Calculated properties

α-cristobalite SiO2(101) with 4.9 single silanols per nm², reaction La-O-H* + SiCl4 → La-O-SiCl3* + HCl (next cycle's ligand exchange; following O-H* + LaCp3 → O-La(C5H5)2* + CpH and then O-La(C5H5)2* + H2O → O-La(C5H5)(OH)* + CpH and then O-La(C5H5)(OH)* + H2O → O-La(OH)2* + CpH; the grafted La is bonded to two O and two OH of the surface), 1.63 nm² cell; rev-vdW-DF2//r2SCAN+rVV10 (remark: not checked against measurements; the starting surface has a lower form); adsorption energy before reaction (negative if bound): -1.19 eV; reaction energy (from the separated reactants to the separated products): -0.92 eV; reaction energy (from the separated reactants to the adsorbed products, before desorption): -1.22 eV; desorption energy of the gaseous product: 0.30 eV
β-Si₃N₄(0001) facet functionalized with F at 6.0/nm² and NH at 6.0/nm², etch step (*N)2(*NH)SiF + Cl(g) → (*N)2SiClF + *NH• (Cl• breaking the Si-N back bond (to *NH), from the Si side), surface unit cell of 1.50 nm²; r2SCAN+rVV10 (remark: not checked against measurements; the gas has taken charge in one state, which semilocal DFT tends to put too low; without the halogen atom's spin-orbit coupling); adsorption energy before reaction (negative if bound): -0.50 eV
Ge(100)-(2×1), with one H on each dimer atom, etch step (*Ge)2(*GeH)Ge• + CH2F2(g) → (*Ge)2(*GeH)GeF + CH2F(g) (the dangling bond taking F from CH2F2), 1.28 nm² cell; HSE06-D3(BJ)//r2SCAN+rVV10 with a ωB97M-V cluster correction (remark: not checked against measurements); adsorption energy before reaction (negative if bound): -0.21 eV; reaction energy (from the separated reactants to the separated products): 0.42 eV; reaction energy (from the separated reactants to the adsorbed products, before desorption): 0.19 eV; desorption energy of the gaseous product: 0.23 eV
clean Si(100)-p(2×2) with buckled dimers, etch step COF2(g) → COF (on 2 Si) + F (on 1 Si) (COF2 breaking its C-F bond), surface unit cell of 1.18 nm²; r2SCAN+rVV10 (remark: not checked against measurements; the adsorbed state is a chemically bound adduct; the path starts from an adduct); adsorption energy before reaction (negative if bound): -1.61 eV